First-principles data

α-cristobalite SiO2 cut along the (101) plane and hydroxylated to 4.9 Q³ Si–OH groups per nm², etch step (*O)HfF3 + HF(g) → *OH + HfF4(g) (HF breaking the last Hf-O back bond; once the site has reacted with 2 HF; Hf in place of the reacting Si atom; the site also has a dative bond to *OH), in-plane cell area of 1.63 nm²
functional: r2SCAN+rVV10
remark: the reference surface relaxed to a lower form
dipole moment change Δμ_z per cell (z pointing out of the surface, after minus before the step, any volatile product removed): 0.76 e Å

otherwise saturated Cl/Si(001)-(2×1) surface, reaction Br* + H* → HBr(g) (recombinative desorption) at the two atoms of one dimer (Ge-Br and Ge-H), simulation cell of area 2.36 nm²
functional: r2SCAN+rVV10
outward dipole change Δμ per cell (TS − initial surface): 0.27 e Å
Hirshfeld atomic charge q of the H reaction center at the transition state: 0.07 e
Hirshfeld atomic charge q of the Br reaction center at the transition state: 0.11 e
change in slab dipole per cell along the outward normal from before to after the step, once any volatile product has left: 0.06 e Å

otherwise H-covered Si(001)-2×1, reaction B(CH3)3(g) → B(CH3)2* + CH3* (dissociative adsorption) at the two atoms of one dimer (bare Si and bare Si), 2.36 nm² cell
functional: r2SCAN+rVV10
outward dipole change Δμ per cell (TS − initial surface): -0.05 e Å
Hirshfeld atomic charge q of the B reaction center at the transition state: 0.02 e
Hirshfeld atomic charge q of the C reaction center at the transition state: -0.14 e
change in the cell's outward dipole (with the products adsorbed, from the surface before the step): 0.35 e Å

β-Si3N4(0001) with 6.0 NH2 and 6.0 NH per nm², reaction N-H* + SiHCl3 → N-SiCl3* + H2 (first ligand exchange), 1.50 nm² cell
functional: r2SCAN+rVV10
change in slab dipole per cell along the outward normal from before to after the step, once any volatile product has left: -0.51 e Å